First-principles data

Within r²SCAN, the magnesium cadmium oxide MgCd2O3 (P-3m1, no. 164) is found to have an E_f of -1.78 eV/atom. YSmRbCsS4 (Pmma, no. 51) was studied in r²SCAN, where its E_f equals -2.13 eV/atom. Within r²SCAN+rVV10, the barium lutetium selenide BaLu2Se4 (Pnma, no. 62) is found to have an E_f of -2.25 eV/atom. Within r²SCAN, Zr5Co4 (I-43m) is found to have an E_f of -0.22 eV/atom.